Simulation summary

Within GGA-PBEsol, ScIn3AlN5 (space group R3m, #160) (remark: without LO-TO splitting) is found to have a top optical phonon of 723 cm⁻¹. Hf2ZrSe2Te4 (space group P3m1, #156) (+0.8% uniaxial strain along [11-20]) was studied in r²SCAN, where its density of states within about 0.2 eV of the Fermi level equals 0.145 states/eV per atom. Within r²SCAN, YGa6AlN8 (space group P-42m) is found to have a lowest optical phonon at the zone centre (negative if imaginary) of 119.8 cm⁻¹, a mean lattice thermal conductivity at 300 K of 38.44 W/(m K), a lattice thermal conductivity across the c axis at 300 K of 42.64 W/(m K), a lattice thermal conductivity along the c axis at 300 K of 30.04 W/(m K) and a mean lattice thermal conductivity at 300 K with a single isotope of each element of 40.14 W/(m K). MoP (space group P-6m2) was studied in PBEsol+DMFT, where its largest lasting moment of a d shell in the paramagnet equals 0.044 μB, its largest instantaneous moment of a d shell equals 1.716 μB and its mass enhancement of the quasiparticles equals 1.092. Within HSE, Al3B3As4Sb2 (space group P3m1, #156) is found to have a calculated band gap of 0.00 eV. MgCuP (space group P4/nmm, #129) was studied in revPBE0, where its calculated band gap equals 1.35 eV. Ba3Ti2SnO9 (space group P-3m1) was studied in rigid-ion Morse (force field), where its lowest optical phonon at the zone centre (negative if imaginary) equals 116.6 cm⁻¹. Within AK13, RbKSe6At2 (space group R3, #146) (remark: doubtful) is found to have a hole mass (harmonic mean over directions) of 0.925 m_e. Rb2HgF6 (space group Fm-3m, #225) was studied in HSE (remark: doubtful: a missing or small moment may come from starting with too little spin, or none), where its calculated band gap equals 0.00 eV. Na2Rh (space group Fm-3m) (at 1 GPa) was studied in r²SCAN, where its density of states within about 0.2 eV of the Fermi level equals 1.446 states/eV per atom, its mean Fermi velocity equals 1.164 10⁵ m/s and its largest spin moment on one atom equals 1.019 μB. Cs4KCuO2Se (space group P4/mmm, #123) was studied in GGA-PBEsol, where its mean electron mass equals 0.46 electron masses. Within PBEsol+DMFT, Ta5V2 (space group R-3m, #166) is found to have a largest lasting moment of a d shell in the paramagnet of 0.539 μB, a largest instantaneous moment of a d shell of 1.924 μB and a mass enhancement of the quasiparticles of 1.233. Nb3B4 (space group Immm, #71) (-0.8% biaxial strain in the (100) plane) was studied in GGA-PBEsol, where its lowest optical phonon at the zone centre (negative if imaginary) equals 201.2 cm⁻¹. Within HSE, ZrCuSn (space group P63mc, #186) (+1.5% biaxial strain in the (0001) plane) is found to have a calculated band gap of 0.00 eV. Within GGA-PBEsol, BaSr2CaO4 (space group Cmmm, #65) is found to have a volume of 16.9 Å³ per atom. Within GGA-PBEsol, Co2IrSi3 (space group P4/mmm, #123) is found to have an elastic constant C33 of 293.6 GPa, an elastic constant C44 of 65.35 GPa, a Poisson's ratio (Hill average) of 0.394, a longitudinal speed of sound in a polycrystal of 5.767 km/s, a transverse speed of sound in a polycrystal of 2.415 km/s and an elastic Debye temperature of 362.3 K.